Computed values

According to r²SCAN, a neutral Sn-on-Pt antisite (5-fold site) in Ba2Pt3AgSn4 in P-4m2 (30-atom cell, from the pure elements) has an energy of formation of 1.31 eV. According to WC, the (100) surface of BaFeRhAs2 in I-4m2 (6.0 Å film) has a mean density of states in a window of roughly ±0.2 eV centred on EF of 0.648 states/eV per atom, a spin polarization P close to the Fermi level of -33.97 % and a maximum spin magnetic moment on a single atom of 2.184 Bohr magnetons.